compound  space group  system  method  remark  result
Si  -  complex formed by a substitutional gold impurity and a substitutional tin impurity, net spin 1 μB at charge 0 and 0 μB at charge -1  HSE06 + one-dimensional multiphonon theory  from an extrapolated curve; other routes probably dominate; such values missed their lab check badly, and real capture can be far faster  direct MPE hole capture cross section at 300 K (initial charge -1) 5.1e-23 cm²; direct MPE hole capture cross section at 450 K (initial charge -1) 1.7e-20 cm²; hole trapping coefficient at 300 K via direct multiphonon emission, trap charge state -1 prior to capture 7.9e-16 cm³/s; E_a(σ_p) near 300 K, q = -1 before capture 0.40 eV
sapphire (Al2O3)  -  carbon incorporated on the aluminum sublattice, net spin 1 μB at charge +2 and 0 μB at charge +1  HISS + one-dimensional multiphonon theory with HSE06 coupling  such values missed their lab check badly, and real capture can be far faster  direct MPE hole capture cross section at 300 K (initial charge +1) 1.9e-18 cm²
anatase TiO2  I41/amd  Mn on Ti's site, net spin 3 μB at charge 0 and 4 μB at charge -1  HSE06 + one-dimensional multiphonon theory  the host also self-traps holes; other routes probably dominate; such values missed their lab check badly, and real capture can be far faster  direct MPE hole capture cross section at 300 K (initial charge -1) 1.3e-19 cm²; direct MPE hole capture cross section at 150 K (initial charge -1) 1.2e-19 cm²; direct MPE hole capture cross section at 450 K (initial charge -1) 2.3e-19 cm²; hole trapping coefficient at 300 K via direct multiphonon emission, trap charge state -1 prior to capture 1.2e-12 cm³/s; E_a(σ_p) near 300 K, q = -1 before capture 0.03 eV
zircon-type HfO4Si  -  zinc incorporated on the hafnium sublattice, net spin 1 μB at charge +1 and 0 μB at charge 0  HSE06 + one-dimensional multiphonon theory  the same atoms are lower as another defect; the carrier changes its orbital on the way; from an extrapolated curve; such values missed their lab check badly, and real capture can be far faster  direct MPE hole capture cross section at 300 K (initial charge 0) 1.8e-15 cm²; direct MPE hole capture cross section at 150 K (initial charge 0) 6e-16 cm²; direct MPE hole capture cross section at 450 K (initial charge 0) 3.3e-15 cm²; hole trapping coefficient at 300 K via direct multiphonon emission, trap charge state 0 prior to capture 1.1e-08 cm³/s; E_a(σ_p) near 300 K, q = 0 before capture 0.04 eV
sphalerite (SZn)  -  phosphorus incorporated on the sulfur sublattice, net spin 0 μB at charge +1 and 1 μB at charge 0  HISS + one-dimensional multiphonon theory with HSE06 coupling  a lower electronic state was found; one vibration describes it poorly; such values missed their lab check badly, and real capture can be far faster  direct MPE hole capture cross section at 300 K (initial charge 0) 1.9e-16 cm²
4H-CSi  #186  complex formed by phosphorus incorporated on the silicon sublattice and a carbon monovacancy, on the hexagonal site of Si and the quasi-cubic site of C, net spin 0 μB at charge +3 and 1 μB at charge +2, in a metastable form at charge +2  DD-r2SCAN + one-dimensional multiphonon theory with HSE06 coupling  the pair isn't bound at some charges; the repulsion is overstated; such values missed their lab check badly, and real capture can be far faster  direct MPE hole capture cross section at 300 K (initial charge +2) 3e-19 cm²
GaInO4Zn  #10  complex formed by nitrogen incorporated on the oxygen sublattice and a zinc antisite on the gallium site, with its cations ordered, on the O site with 2 Ga + 2 Zn neighbours at a mean 2.03 Å, net spin 1 μB at charge -1 and 0 μB at charge -2  DD-r2SCAN + one-dimensional multiphonon theory with HSE06 coupling  the pair isn't bound at some charges; such values missed their lab check badly, and real capture can be far faster  direct nonradiative multiphonon electron capture cross section at T = 300 K, initial charge state -1 6.4e-18 cm²
bixbyite In2O3  #206  magnesium incorporated on the indium sublattice, on the In site with 6 O neighbours at a mean 2.19 Å, net spin 1 μB at charge 0 and 0 μB at charge -1, in a metastable form at charge -1  HISS + one-dimensional multiphonon theory with HSE06 coupling  the same atoms are lower as another defect; the carrier changes its orbital on the way; the host also self-traps holes; from an extrapolated curve; near or past the s-wave limit, so it only shows fast capture; such values missed their lab check badly, and real capture can be far faster  direct MPE hole capture cross section at 300 K (initial charge -1) 2.8e-13 cm²
hexagonal La2O3  P-3m1  C on O's site, net spin 1 μB at charge +3 and 2 μB at charge +2, in a metastable form at charge +3  HSE06 + one-dimensional multiphonon theory  one charge is never the lowest (negative U); the host also self-traps holes; such values missed their lab check badly, and real capture can be far faster  direct MPE hole capture cross section at 300 K (initial charge +2) 1.9e-20 cm²; direct MPE hole capture cross section at 150 K (initial charge +2) 5.2e-22 cm²; direct MPE hole capture cross section at 450 K (initial charge +2) 1.3e-19 cm²; hole trapping coefficient at 300 K via direct multiphonon emission, trap charge state +2 prior to capture 1.5e-13 cm³/s; E_a(σ_p) near 300 K, q = +2 before capture 0.13 eV
α-quartz O2Si  #154  complex formed by carbon incorporated on the oxygen sublattice and interstitial potassium, net spin 2 μB at charge +1 and 1 μB at charge 0, in a metastable form at charge 0  r2SCAN + one-dimensional multiphonon theory with HSE06 coupling  the carrier changes its orbital on the way; from an extrapolated curve; other routes probably dominate; such values missed their lab check badly, and real capture can be far faster  direct nonradiative multiphonon electron capture cross section at T = 300 K, initial charge state +1 7e-22 cm²
AlN  -  complex formed by gallium incorporated on the aluminum sublattice and an aluminum monovacancy, net spin 3 μB at charge 0 and 2 μB at charge -1  HISS + one-dimensional multiphonon theory with HSE06 coupling  from an extrapolated curve; other routes probably dominate; such values missed their lab check badly, and real capture can be far faster  direct MPE hole capture cross section at 300 K (initial charge -1) 1.9e-20 cm²
wurtzite GaN  P63mc  F on N's site next to S on N's site, net spin 0 μB at charge +3 and 1 μB at charge +2, in a metastable form at charge +3  HISS + one-dimensional multiphonon theory with HSE06 coupling  one charge is never the lowest (negative U); the pair isn't bound at some charges; one vibration describes it poorly; the repulsion is overstated; such values missed their lab check badly, and real capture can be far faster  direct MPE hole capture cross section at 300 K (initial charge +2) 3.6e-22 cm²
AsGa  -  iridium incorporated on the gallium sublattice, net spin 0 μB at charge +2 and 1 μB at charge +1  HSE06 + one-dimensional multiphonon theory  such values missed their lab check badly, and real capture can be far faster  direct MPE hole capture cross section at 300 K (initial charge +1) 2.2e-15 cm²; direct MPE hole capture cross section at 150 K (initial charge +1) 1.8e-15 cm²; direct MPE hole capture cross section at 450 K (initial charge +1) 2.2e-15 cm²; hole trapping coefficient at 300 K via direct multiphonon emission, trap charge state +1 prior to capture 3.4e-08 cm³/s; E_a(σ_p) near 300 K, q = +1 before capture 0.00 eV
monoclinic O2Zr  #14  chlorine incorporated on the oxygen sublattice, on the O site with 3 Zr neighbours at a mean 2.09 Å, net spin 0 μB at charge +3 and 1 μB at charge +2, in a metastable form at charge +2  HISS + one-dimensional multiphonon theory with HSE06 coupling  it has rearranged away from the named sites; the same atoms are lower as another defect; one charge is never the lowest (negative U); one vibration describes it poorly; from an extrapolated curve; near or past the s-wave limit, so it only shows fast capture; such values missed their lab check badly, and real capture can be far faster  direct nonradiative multiphonon electron capture cross section at T = 300 K, initial charge state +3 1.2e-14 cm²
cassiterite (O2Sn)  -  copper incorporated on the tin sublattice, net spin 3 μB at charge 0 and 2 μB at charge -1  HISS + one-dimensional multiphonon theory with HSE06 coupling  the spin is unsure; from an extrapolated curve; other routes probably dominate; such values missed their lab check badly, and real capture can be far faster  direct nonradiative multiphonon electron capture cross section at T = 300 K, initial charge state 0 6.1e-24 cm²
HfO2  #29  native oxygen interstitial, net spin 0 μB at charge +2 and 1 μB at charge +1, in a metastable form at charge +2  HSE06 + one-dimensional multiphonon theory  one charge is never the lowest (negative U); one vibration describes it poorly; such values missed their lab check badly, and real capture can be far faster  direct MPE hole capture cross section at 300 K (initial charge +1) 1.1e-24 cm²; direct MPE hole capture cross section at 450 K (initial charge +1) 8e-22 cm²; hole trapping coefficient at 300 K via direct multiphonon emission, trap charge state +1 prior to capture 6.9e-18 cm³/s